Calculated properties

According to DFT (r2SCAN), the complex formed by sulfur replacing oxygen and scandium replacing hafnium in monoclinic HfO2 (charge state +3, at the O site coordinated by 3 Hf at 2.04–2.14 Å) has a q_Bader(Hf) for one atom 3.0 Å from the defect center of 2.62 e, a q_Bader(Hf) for one atom 3.1 Å from the defect center of 2.62 e, a q_Bader(O) for one atom 3.1 Å from the defect center of -1.30 e, a q_Bader(O) for one atom 3.2 Å from the defect center of -1.37 e, a q_Bader(O) for one atom 3.4 Å from the defect center of -1.33 e and a q_Bader(Hf) for one atom 3.6 Å from the defect center of 2.65 e.